compound & system & method & remark & result \\
\hline
amorphous indium-gallium oxide (1:1 In:Ga) & In atom (neighbours O at 2.07, 2.10, 2.12, 2.22, 2.33 and 2.40 Å; nearest metal Ga at 2.98 Å; 5.49 Å from the defect) at an O vacancy (charge +1; the missing O was bonded to 2 In and 1 Ga; nearest metals In at 2.0 Å, In at 3.0 Å, Ga at 3.1 Å, Ga at 3.2 Å and Ga at 3.3 Å) & LAK on r²SCAN geometries & not checked against measurements; a learned potential made the glass; the isotropic part lacks core polarization; this form is never the stable one in HSE06 & isotropic ¹¹⁵In hyperfine coupling 49.9 MHz; principal ¹¹⁵In hyperfine value (smallest in size) 48.0 MHz; principal ¹¹⁵In hyperfine value (middle in size) 48.5 MHz; principal ¹¹⁵In hyperfine value (largest in size) 53.0 MHz \\
amorphous In-Ga-Zn oxide (In:Ga:Zn = 2:3:1) & In atom (neighbours O at 2.04, 2.12, 2.16 and 2.49 Å; nearest metal Ga at 3.09 Å; 1.72 Å from the defect) with the most spin in its sphere at an O vacancy (charge +1; the missing O was bonded to 2 In and 1 Ga; nearest metals In at 1.7 Å, Ga at 1.8 Å, In at 2.5 Å, Ga at 2.9 Å and Zn at 3.0 Å) & HSE06 on r²SCAN geometries & not checked against measurements; a learned potential made the glass; this method's Ga and In couplings were 30 to 70% too small in two measured radicals; the isotropic part lacks core polarization; this form is never the stable one in HSE06 & isotropic ¹¹⁵In hyperfine coupling 2281 MHz; principal ¹¹⁵In hyperfine value (smallest in size) 2211 MHz; principal ¹¹⁵In hyperfine value (middle in size) 2215 MHz; principal ¹¹⁵In hyperfine value (largest in size) 2417 MHz \\
amorphous oxide with a metal composition of In:Ga:Zn = 2:1:3 & In atom (neighbours O at 2.10, 2.12, 2.17, 2.23, 2.26 and 2.35 Å; nearest metal In at 3.21 Å; 3.12 Å from the defect) at interstitial H (charge 0; as H on metal; nearest metals Zn at 1.8 Å, Zn at 1.9 Å, Zn at 2.6 Å, Ga at 2.6 Å and Zn at 3.0 Å) & HSE06 on r²SCAN geometries & a learned potential made the glass; the structure isn't a minimum in HSE06; this method's Ga and In couplings were 30 to 70% too small in two measured radicals; the isotropic part lacks core polarization; this form is never the stable one in HSE06 & isotropic ¹¹⁵In hyperfine coupling -23.4 MHz; principal ¹¹⁵In hyperfine value (smallest in size) -22.6 MHz; principal ¹¹⁵In hyperfine value (middle in size) -23.3 MHz; principal ¹¹⁵In hyperfine value (largest in size) -24.1 MHz \\
amorphous oxide with a metal composition of In:Ga:Zn = 1:1:2 & In atom (neighbours O at 2.10, 2.11, 2.27 and 2.31 Å; nearest metal Zn at 3.11 Å; 1.95 Å from the defect) with the most spin in its sphere at an O vacancy (charge +1; the missing O was bonded to 2 In and 2 Zn; nearest metals In at 2.0 Å, Zn at 2.0 Å, In at 2.5 Å, Zn at 2.6 Å and Zn at 3.5 Å) & LAK on r²SCAN geometries & not checked against measurements; a learned potential made the glass; the isotropic part lacks core polarization; this form is never the stable one in HSE06 & isotropic ¹¹⁵In hyperfine coupling 4797 MHz; principal ¹¹⁵In hyperfine value (smallest in size) 4679 MHz; principal ¹¹⁵In hyperfine value (middle in size) 4682 MHz; principal ¹¹⁵In hyperfine value (largest in size) 5031 MHz \\
amorphous In-Ga-Zn oxide (In:Ga:Zn = 4:2:3) & metal with the most spin at an O vacancy (charge +1) & r2SCAN & not checked against measurements; a learned potential made the glass; this method's Ga and In couplings were 30 to 70% too small in two measured radicals; the isotropic part lacks core polarization; such forms are almost never the stable ones; most sites may ionize in a larger cell & isotropic ¹¹⁵In hyperfine coupling (mean over 10 sites where that is In) 2790 MHz; isotropic ¹¹⁵In hyperfine coupling (lowest of 10 sites where that is In) 1246 MHz; isotropic ¹¹⁵In hyperfine coupling (highest of 10 sites where that is In) 5529 MHz; scatter (1σ) of the isotropic ¹¹⁵In hyperfine coupling (over 10 sites where that is In) 1170 MHz \\
amorphous InGaZnO4 & In atom (neighbours O at 2.06, 2.13, 2.17, 2.19, 2.21 and 2.43 Å; nearest metal Ga at 3.02 Å; 4.19 Å from the defect) at an O vacancy (charge +1; the missing O was bonded to 1 Ga and 3 Zn; nearest metals Ga at 1.6 Å, Zn at 2.0 Å, Zn at 2.7 Å, Zn at 2.8 Å and Ga at 3.6 Å) & HSE06 on r²SCAN geometries & not checked against measurements; a learned potential made the glass; this method's Ga and In couplings were 30 to 70% too small in two measured radicals; the isotropic part lacks core polarization; this form is never the stable one in HSE06 & isotropic ¹¹⁵In hyperfine coupling 24.3 MHz; principal ¹¹⁵In hyperfine value (smallest in size) 22.9 MHz; principal ¹¹⁵In hyperfine value (middle in size) 23.6 MHz; principal ¹¹⁵In hyperfine value (largest in size) 26.4 MHz \\
amorphous oxide with a metal composition of In:Ga:Zn = 5:1:3 & In atom (neighbours O at 2.11, 2.11, 2.18, 2.22, 2.24 and 2.28 Å; nearest metal Zn at 3.13 Å; 4.56 Å from the defect) at interstitial H (charge 0; as H on metal; nearest metals Zn at 1.8 Å, In at 2.0 Å, In at 2.7 Å, Zn at 2.9 Å and Zn at 3.6 Å) & LAK on r²SCAN geometries & a learned potential made the glass; the structure isn't a minimum in HSE06; the isotropic part lacks core polarization; this form is never the stable one in HSE06 & isotropic ¹¹⁵In hyperfine coupling -25.4 MHz; principal ¹¹⁵In hyperfine value (smallest in size) -17.5 MHz; principal ¹¹⁵In hyperfine value (middle in size) -28.9 MHz; principal ¹¹⁵In hyperfine value (largest in size) -29.8 MHz \\
amorphous oxide with a metal composition of In:Ga:Zn = 3:1:1 & In atom (neighbours O at 2.04, 2.06 and 2.12 Å; H at 2.29 Å; nearest metal In at 3.23 Å; 2.07 Å from the defect) with the most spin in its sphere at an O vacancy holding one H (charge 0; as H on metal; the missing O was bonded to 4 In; nearest metals In at 2.1 Å, In at 2.1 Å, In at 2.6 Å, In at 2.6 Å and In at 2.9 Å) & r2SCAN & not checked against measurements; a learned potential made the glass; it may ionize in a larger cell; this method's Ga and In couplings were 30 to 70% too small in two measured radicals; the isotropic part lacks core polarization; this form is never the stable one in HSE06 & isotropic ¹¹⁵In hyperfine coupling 4222 MHz; principal ¹¹⁵In hyperfine value (smallest in size) 4130 MHz; principal ¹¹⁵In hyperfine value (middle in size) 4132 MHz; principal ¹¹⁵In hyperfine value (largest in size) 4402 MHz \\